Calculated properties

crystal & symmetry & case & method & remark & result \\
\hline
V0.25La0.75Pd3 & Pm-3m & random alloy & r²SCAN & - & mean magnitude of ms(V) inside atomic spheres 1.97 Bohr magnetons \\
cubic Sc2O3 & Ia-3 & Ru_{i} diffusion, bixbyite, q = +1, unpaired electrons: 1 & r²SCAN & - & ΔEm for 3D migration 1.97 eV \\
Hf0.938Cr0.062O2 & P21/c & randomly substituted solid solution & r²SCAN & - & mixing energy 16.3 meV/atom; Ω (regular solution model) 0.836 eV per shared site; total spin moment per atom 0.04 μB per atom; volumetric mass density 9.85 g/cm^3; relative volume of mixing ΔV_mix/V_Vegard 0.2 % \\
hexagonal Ba3(BO3)P & P63/mmc & K substitutional on Ba (K_{Ba}), site 4f at 1/3 2/3 0.6, in the growth that favours it most & r2SCAN with HSE06 band edges & further charges may be stable & E_f(q = 0, EF = E_VBM) 0.78 eV; E_f(q = -1, EF = E_VBM) 1.01 eV \\